Calculated properties

compound	space group	case	method	remark	result	expt.
single layer of MoS2	-	one impact of a neutral 25 eV Xe atom, incident along the normal, on a line that passes 1.44 Å from S at the top and 1.89 Å from S at the top, slab at 0 K, at the moment of the greatest force on the projectile	r²SCAN	not checked against measurements; one trajectory, not a mean	PE vs. resting slab + distant projectile 10.13 eV	-
Cu(111) with adsorbed HCN	-	-	detailed balance with unit sticking on rev-vdW-DF2	this method missed its lab check on binding energies	log10 of the desorption rate constant in s⁻¹ at 200 °C 11.5; log10 of the desorption rate constant in s⁻¹ at 300 °C 12.1; log10 of the desorption rate constant in s⁻¹ at 400 °C 12.4	-
the reaction CH3O* → HCHO* + H* on Al-terminated Al3Ta(110)	-	-	harmonic transition-state theory on RPBE//rev-vdW-DF2	-	log10 of the forward rate coefficient in s⁻¹ at 200 °C -9.1; log10 of the forward rate coefficient in s⁻¹ at 300 °C -5.4; log10 of the forward rate coefficient in s⁻¹ at 400 °C -2.9; log10 of the site-normalized backward rate constant in s⁻¹ at unit coverages, 300 °C 7.1	-
wurtzite zinc oxide	P6_3mc, #186	point defect F_i, charge state -1, free-carrier scattering neglected, defect concentration 1 × 10²⁰ cm⁻³	r2SCAN + T-matrix and Boltzmann transport	this method missed its lab check on dopants that give free carriers; the defect's scattering is probably a little low; the longest shear waves are probably too slow	mean inverse phonon lifetime at 0.5 THz from defect-induced force-constant changes alone 0.037 ns⁻¹; mean inverse phonon lifetime at 1 THz from defect-induced force-constant changes alone 0.51 ns⁻¹	-
amorphous indium gallium zinc oxide with an atomic ratio of In:Ga:Zn = 3:2:1	-	Ga atom (neighbours O at 1.85, 1.86 and 1.90 Å; nearest metal Ga at 3.03 Å; 2.02 Å from the defect) with the most spin in its sphere at an O vacancy holding two H (charge +1; as H2; the missing O was bonded to 2 In, 1 Ga and 1 Zn; nearest metals Ga at 2.0 Å, Zn at 2.6 Å, In at 2.8 Å, In at 3.1 Å and In at 3.6 Å)	r²SCAN	not checked against measurements; a learned potential made the glass; it may ionize in a larger cell; this method's Ga and In couplings were 30 to 70% too small in two measured radicals; the isotropic part lacks core polarization; this form is never the stable one in HSE06	isotropic hyperfine coupling a_iso of gallium-69 2702 MHz; smallest-magnitude principal value of the ⁶⁹Ga hyperfine tensor 2627 MHz; intermediate-magnitude principal value of the ⁶⁹Ga hyperfine tensor 2631 MHz; largest-magnitude ⁶⁹Ga A-tensor principal component 2848 MHz	-
the gas-phase reaction Pt(PMe3)2 → Pt(PMe3) + PMe3	-	-	r2SCAN-D4//PBE0-D3(BJ)	not checked against measurements	reaction enthalpy for bond cleavage at 298 K 220.3 kJ/mol	-
Hf2Al3	Fdd2	r2SCAN structure, axes c < a < b	PBEsol + Boltzmann transport with a constant mean free path	not checked against measurements	orbital MR (B ⊥ I, Bλ = 100 T nm, three-axis average) 1.7 %; orbital MR (B ⊥ I, Bλ = 1000 T nm, three-axis average) 44 %; three-axis-averaged longitudinal orbital magnetoresistance at Bλ = 100 T·nm 0.59 %; three-axis-averaged longitudinal orbital magnetoresistance at Bλ = 1000 T·nm 16 %	-
Ni2Si	Pnma	(102) surface, outer planes as cut: Ni2/Ni/Ni/Si at depths of 0.0/0.5/0.9/1.1 Å, axes: 5.0 × 3.7 × 7.0 Å	optB88-vdW//rev-vdW-DF2	not checked against measurements	electron work function 5.0 eV	Ni2Si (Pnma): work function = 4.94 eV
polar orthorhombic (Pca21) HfO2 with Ce on 6.25% of the cation sites, with the dopants filling adjacent cation planes in turn, normal to the polar phase's b axis	-	stress-free, Hf30Ce2O64 cell, uniform polarization reversal with oxygen crossing the cation planes, through Pbcm	r²SCAN	not checked against measurements	polarisation switching barrier 182.1 meV per formula unit; energy difference between the reversed and initial states at fixed dopant positions -0.1 meV per formula unit; half of the polarisation reversal 2P_s along the c-axis 70.4 μC/cm²	-
wurtzite BeO	P63mc	Ga on Be's site, charge +1, no free-carrier scattering, 1e20 defects/cm³, averaged over directions	r2SCAN + T-matrix and Boltzmann transport	this method missed its lab check on dopants that give free carriers; the defect's scattering is probably a little low	lattice thermal conductivity reduction at 300 K 51 %; 1/κ_defective − 1/κ_pristine at 300 K 3.0 m K/kW	-
I⁻ formation from gaseous GaBr2I by electron-induced ion-pair dissociation, leaving GaBr2⁺	-	-	r2SCAN-D4//ωB97X-D3(BJ)	not checked against measurements	thermochemical threshold at 0 K 7.75 eV	-
α-cristobalite SiO2(101) surface with 4.9 single silanol groups per nm²	-	Hf atom (in Cl3H2HfO3Zr; bonded to 2 O and 3 Cl) of the adsorbed product of the step Zr-O-H* + HfCl4 → Zr-O-HfCl3* + HCl (earlier: ZrCl4 binds at O-H and loses Cl as HCl, then H2O replaces the grafted group's Cl with OH, releasing HCl (three times)), coverage 0.61 × 10¹⁴ cm⁻²	HSE06 ΔSCF on r2SCAN+rVV10 geometries	not checked against measurements; the product may have lower forms; less sure for a transition metal in a compound	ΔEB(Hf 4f7/2) relative to Hf bound to 4 Cl in HfCl4(g) -1.25 eV	-
dissociative ionization of gaseous GeH by electron impact to give Ge + H⁺ + 2 e⁻	-	-	ωB97M-V//ωB97X-D3(BJ)	not checked against measurements; an atom's spin-orbit lowering may be too small	thermochemical threshold at 0 K 16.26 eV	-
YCuIn	P-62m	r2SCAN structure	HSE06 + Boltzmann transport with a constant relaxation time	the same calculation in r2SCAN missed its lab check on Hall coefficients for a constant mean free path; so anisotropic that a polycrystal's value can lie far from the mean	ordinary RH at 295 K (H ∥ a, low-field limit, negative if electron-like) 2.05 ×10⁻¹⁰ m³/C; normal Hall coefficient at 295 K in a weak magnetic field parallel to c (negative for n-type conduction) 19.1 ×10⁻¹⁰ m³/C; ordinary ⟨RH⟩ (295 K, B → 0, orientation average) 7.73 ×10⁻¹⁰ m³/C	-
β-Si3N4(0001) surface with OH and NH densities of 6.0 and 6.0 nm⁻², respectively	-	reaction Ru(tmm)(CO)3 → Ru(tmm)(CO)2* + CO (Ru(tmm)(CO)3 = tricarbonyl(trimethylenemethane)ruthenium), 1.50 nm² surface unit cell	optB88-vdW//r2SCAN+rVV10	not checked against measurements; the slab has a lower form	reaction energy from the separated reactants to the adsorbed products 0.46 eV; overall energy change of reaction from isolated reactants to isolated products 0.71 eV; gaseous product desorption energy 0.26 eV	-
an O vacancy in amorphous In-Ga-Zn oxide (In:Ga:Zn = 4:2:3)	-	168-atom sample no. 6	r²SCAN	a learned potential made the glass; not checked against measurements	site-averaged energy over all O sites above the lowest-energy form found, q = +2, locally relaxed 1.57 eV; site-to-site standard deviation of the energy across all O sites, charge state +2, local relaxation only 0.68 eV	-
polar orthorhombic (Pca21) Hf0.5Zr0.5O2 with Sc on 3.12% of the cation sites and P on 3.12% of the cation sites	-	stress-free, one quasi-random Hf15Zr15ScPO64 cell, single domain, axis 1 the long one and 3 along the polarization as counted from fluorite	r²SCAN	not checked against measurements	e33 piezoelectric coefficient -1.27 C/m²; e31 piezoelectric coefficient -2.03 C/m²; e32 piezoelectric coefficient -1.67 C/m²; e15 piezoelectric coefficient -0.27 C/m²; e24 piezoelectric coefficient 0.63 C/m²	-
gas-phase reaction Hf(NMe2)3(OtBu) → Hf(NMe2)2(OtBu) + NMe2	-	-	a collision-limit estimate on ωB97M(2)//PBE0-D3(BJ)	not checked against measurements	upper-bound log10 k(p→∞) at 200 °C, with k in s⁻¹ -23.6; upper-bound log10 k(p→∞) at 300 °C, with k in s⁻¹ -16.0; upper-bound log10 k(p→∞) at 400 °C, with k in s⁻¹ -10.7	-
C-doped GaAs (F-43m, 3.4×10²⁰ cm⁻³, 1.56% of As sites substituted)	-	neutral dopants in a periodic supercell, undoped r2SCAN lattice parameters, without SOC	TASK on r2SCAN geometries	not checked against measurements	energy of the L valley above the CBM (undoped) 0.338 eV; L-valley energy relative to the conduction band edge (doped minus undoped) 0.092 eV	-
non-crystalline SiOCN with 11 atom % H (represented by Si40O40N18C10H14)	-	reaction Si-C + NH3 → Si-NH2 + H-C of one molecule with one Si-C bond, at a single typical bond 1.86 Å long, where the attacked Si has 2 Si–O, 1 Si–N and 1 Si–C bonds and the leaving C has 2 C–H and 2 C–Si bonds, the reacting one at 109°, 110° and 112° to the others	PBE0-D3(BJ) on r2SCAN+rVV10 geometries	the same calculation in r2SCAN+rVV10 missed its lab check on reaction energies; the glass is a bond-switching model	reaction energy relative to the gas-phase molecule and the pristine glass (negative = exothermic) 0.47 eV	-
amorphous In2O3	-	In atom (neighbours O at 2.08, 2.12, 2.14, 2.20, 2.30 and 2.35 Å; nearest metal In at 3.04 Å; 4.64 Å from the defect) at an O vacancy (charge +1; the missing O was bonded to 3 In; nearest metals In at 2.0 Å, In at 2.1 Å, In at 2.5 Å, In at 3.4 Å and In at 3.7 Å)	r²SCAN	a learned potential made the glass; this form is never the stable one in HSE06	atomic s spin population ρs in the PAW sphere 0.001 electrons; atomic p spin population (PAW sphere) 0.000 electrons; d component of the site-projected spin magnetisation (PAW sphere) 0.000 electrons	-
(-111)-oriented monoclinic HfO2 after surface hydroxylation (2.3 × 10¹⁴ terminal and 2.3 × 10¹⁴ bridging OH groups/cm²)	-	C atom (in C2H7N, which has no bond to the surface; bonded to 3 H and N; one of 2 alike) of reacted Zr(NMe2)4 (split into C6H18N3Zr (on Hf and O) and C2H7N (with H from the slab, with no bond to the surface)), coverage 0.76 × 10¹⁴ cm⁻²	r2SCAN ΔSCF on r2SCAN+rVV10 geometries	not checked against measurements; other products may be lower	C 1s core-electron binding energy shift (ΔCEBE) from C attached to 3 H and one N in gaseous Zr(N(CH3)2)4 -0.20 eV; ΔEB(C 1s), initial-state part (vs. C bound to 3 H and N in gas-phase Zr(NMe2)4) 0.45 eV; final-state (screening) part of the C 1s shift (relative to C bonded to 3 H and N in gaseous Zr(NMe2)4) -0.65 eV	-
4H-silicon carbide	-	(C_Si + H_i) complex, 4H polytype, charge 0, spin 1/2, on the hexagonal site of Si, about Cs symmetry, nucleus: C with 1 H at 1.09 Å and 3 Si at 1.85 Å, 2.74 Å from the atom with the most spin	PBEsol on HSE06 geometries	-	isotropic ¹³C hyperfine coupling constant 42.8 MHz; dipolar ¹³C hyperfine coupling constant T (A∥ = a_iso + 2T) 4.85 MHz; Voronoi spin population of the atom 0.041 electrons	-
intermediate in the gas-phase ligand-exchange reaction TaF5 + Al(C2H5)3 → Ta(C2H5)F4 + Al(C2H5)2F	-	singlet state, old and new bonds both present	ωB97X-D3(BJ)	-	separation of the aluminum and fluorine atoms between which the reaction forms a bond 1.82 Å; aluminum-fluorine bond order from Mayer analysis for the bond that the reaction forms 0.56	-
gas-phase dissociative electron attachment e⁻ + GaCl2(OtBu) → GaCl2 + OtBu⁻	-	-	ωB97M-V//ωB97X-D3(BJ)	not checked against measurements	thermochemical threshold at 0 K 1.94 eV	-
O vacancy near the interface of monoclinic HfO2(001) on amorphous SiO2	-	5.9 Å into the monoclinic HfO2 from interface 1, total charge +2, reaction: H in the O vacancy + H on a nearby anion → the vacancy + H2	r²SCAN	one path at one site in one model; the reactants have a lower arrangement; only H's modes are counted, with one too many at the saddle; not checked against measurements	ΔE_ZPE‡ (forward, H) -0.082 eV; change in forward barrier height due to zero-point energy, deuterated -0.058 eV; ΔZPE‡_rev (H) -0.042 eV; ZPE correction to the reverse activation energy (D) -0.030 eV; reaction-energy shift from zero-point motion for ¹H -0.040 eV; reaction ZPE change, products minus reactants, with D -0.028 eV	-
BN	F-43m	Sn on B's site, charge +1	r²SCAN	-	Sn–N distance to the 4 nearest N neighbors 1.89 Å; stretching force constant between tin and each of its 4 nearest nitrogen atoms 29.0 eV/Å²	-
orthorhombic germanium selenide	-	point defect O_i, each chemical potential set to the energy per atom of the pure element	rev-vdW-DF2 with HSE06 band edges	a lower state may be missing; not checked against measurements	formation energy with the Fermi level at midgap -1.28 eV; favored charge state for the Fermi level at the gap center 0.00 e	-
reaction SiH3Cl* → SiH2Cl* + H* on Si-terminated CoSi2(111) precovered with 5.4 SiCl per nm²	-	1.12 nm² surface supercell	rev-vdW-DF2	DFT didn't follow the whole path	stretched Si-H bond length in the TS geometry (bond breaking) 1.65 Å; imaginary frequency of the transition state (magnitude, rigid slab) 164 cm^-1; net charge on the adsorbate at the saddle point (Bader partitioning) -0.26 e; ZPE correction to Ea,fwd -0.03 eV	-
H3O⁺-mediated Si–C bond hydrolysis in SiF3–CH3 (low-k SiCOH cluster model) in aqueous solution	-	3 additional explicit H₂O, etchant at 1 mol L⁻¹, associative reaction path	r2SCAN-D4/SMD//B3LYP-D4	this method missed its lab check; probably too high, as the hydronium must stay beside the bond	Gibbs energy of the fourth transition state relative to the separated reactants (Si-O forms, Si-C breaks and 3 H transfers, 25 °C) 164.7 kJ/mol; ΔGPC relative to isolated reactants (T = 25 °C) -38.4 kJ/mol	-
rupture of the silicon–oxygen bond of the low-k organosilicate model compound Si(CH3)2(OH)-OH by the HF2⁻ anion in an aqueous medium	-	3 additional explicit H₂O, etchant at 1 mol L⁻¹, associative reaction path	ωB97M-V/SMD//B3LYP-D4	this method missed its lab check	maximum Gibbs energy rise from the reactants or any minimum to a later transition state at 25 °C 62.4 kJ/mol; log10 of the Eyring rate constant per bond (s⁻¹) at 25 °C and 1 M etchant 1.9; base-10 logarithm of the second-order rate constant per bond in L/(mol·s) from the Eyring equation at 25 °C and infinite dilution 1.9	-
substrate-free Hf0.5Zr0.5O2 film 4 cation layers thick, cut parallel to the (100) plane of the monoclinic P21/c crystal	-	Hf/Zr/Hf/Zr plane sequence, bare faces	r2SCAN+rVV10	not checked against measurements	average surface M–O_2c bond length 1.97 Å; average net atomic charge (Bader) of surface oxygen with 2 cation neighbors -1.21 e; average surface M–O_4c bond length 2.23 Å; average net atomic charge (Bader) of surface oxygen with 4 cation neighbors -1.38 e	-